{"compound": "P6/mmm TaB2(10-11) on P63mc CdSe(10-10), fit 3", "method": "r2SCAN+rVV10", "d_min (film–substrate) [Å]": 2.10, "interface dipole Δ [eV]": -0.184}
{"compound": "R-3m Ba3As2O8(0001) on Fd-3m Si(111)", "method": "r2SCAN+rVV10", "d_min (film–substrate) [Å]": 3.52}
{"compound": "Cmcm Hf3AlN(001) on I41/amd Mo2N(101)", "method": "r2SCAN+rVV10", "d_min (film–substrate) [Å]": 2.01, "work function of Hf3AlN minus that of Mo2N [eV]": -0.0469}
{"compound": "Gd2Ti2O7(110) covered by Re(0001)", "method": "r2SCAN+rVV10", "d_min (film–substrate) [Å]": 2.05, "interface dipole Δ [eV]": 1.78}
{"compound": "RbF(100) covered by Au(100)", "method": "r2SCAN+rVV10", "d_min (film–substrate) [Å]": 2.46, "interface dipole Δ [eV]": 1.44}
{"compound": "Y2SiO5(11-1) covered by TiAl3(101)", "method": "r2SCAN+rVV10", "d_min (film–substrate) [Å]": 1.77, "interface dipole Δ [eV]": 1.91}
{"compound": "Im-3m W(100) on P21/c TaON(11-1)", "method": "r2SCAN+rVV10", "d_min (film–substrate) [Å]": 2.00, "interface dipole Δ [eV]": -0.596}
{"compound": "In2S3(001) covered by Cu(100)", "method": "r2SCAN+rVV10", "d_min (film–substrate) [Å]": 2.34, "interface dipole Δ [eV]": -0.106}